Simulation summary

We ran RPBE on UO2(SO4) (P42/m) (compare: structure) and found that its RPBE band gap is 2.20 eV.

When Lu2Ge2O7 (P41212) (compare: structure) is calculated with RPBE, the RPBE band gap is 3.51 eV.